First-principles data

| crystal | system | functional | E_f per adsorbate at 0.8 nm⁻² (average, referenced to O2(g)) [eV] | E_f per adsorbate at 2.5 nm⁻² (average, referenced to O2(g)) [eV] | E_f per adsorbate at 5.0 nm⁻² (average, referenced to O2(g)) [eV] | E_f per adsorbate at 7.6 nm⁻² (average, referenced to O2(g)) [eV] | E_f per adsorbate at 10.1 nm⁻² (average, referenced to O2(g)) [eV] | E_f per adsorbate at 13.4 nm⁻² (average, referenced to O2(g)) [eV] |
|---|---|---|---|---|---|---|---|---|
| adsorbed layer of O atoms on Ir(100) | 1.19 nm² of surface per periodic cell | r2SCAN+rVV10//rev-vdW-DF2 | -2.18 | -2.22 | -2.24 | -2.14 | -1.93 | -1.78 |